At the r2SCAN+rVV10 level, CsMgAsS3 in P21/m shows an electron band mass of 0.49 m0.

According to r2SCAN meta-GGA, sodium zinc orthosilicate in Pna21 has an electron band mass of 0.44 m0.

At the r2SCAN meta-GGA level, MgSn(PO4)2 in C2/m shows an electron band mass of 0.59 m0.

At the r2SCAN meta-GGA level, Li3In(AsO4)2 in C2/m shows an electron band mass of 0.46 m0.

According to r2SCAN meta-GGA, CdCo2Se4 in Fd-3m has an electron band mass of 0.52 m0.

At the r2SCAN+rVV10 level, RbLiReCl6 in P-31c shows an electron band mass of 14.00 m0.

According to r2SCAN meta-GGA, PbSnO4 in Cmmm has an electron band mass of 0.14 m0.

At the r2SCAN meta-GGA level, CaTi(PO4)2 in C2/m shows an electron band mass of 3.40 m0.

At the r2SCAN meta-GGA level, Na3WO4F in Pnma shows an electron band mass of 0.64 m0.

At the r2SCAN+rVV10 level, Cu3PdBr8 in C2/m shows an electron band mass of 5.90 m0.

At the r2SCAN+rVV10 level, C7H11NO4S in P-1 shows an electron band mass of 7.40 m0.

According to r2SCAN meta-GGA, tetragonal tungsten bronze K2LaNb5O15 in P4/mbm has an electron band mass of 1.10 m0.

At the r2SCAN+U level, Ca3CoRhO6 in C2/c shows an electron band mass of 8.40 m0.

According to r2SCAN meta-GGA, Sr3Al2ZrO8 in P-3m1 has an electron band mass of 0.61 m0.

At the r2SCAN meta-GGA level, Li2Ag(CO3)2 in P-1 shows an electron band mass of 17.00 m0.

According to r2SCAN+U, BaNd2CoO5 in Immm has an electron band mass of 0.89 m0.

According to r2SCAN+rVV10, Sr2PoBr2 in P-3m1 has an electron band mass of 0.37 m0.

According to r2SCAN+rVV10, NaLiPb2Cl6 in R3 has an electron band mass of 1.90 m0.

According to r2SCAN meta-GGA, Ba2Mn2S5 in C2/m has an electron band mass of 2.10 m0.

At the r2SCAN meta-GGA level, layered perovskite Rb2MgF4 shows an electron band mass of 0.52 m0.

According to r2SCAN+rVV10, C8H13Br2NO4 in P21 has an electron band mass of 10.00 m0.

According to r2SCAN meta-GGA, LiTaSiO5 in C2/c has an electron band mass of 1.30 m0.

At the r2SCAN+U level, LaBi3Ni4O12 in P1 shows an electron band mass of 5.90 m0.

According to r2SCAN+rVV10, Tl3Tb2ErSe6 in C2/m has an electron band mass of 0.73 m0.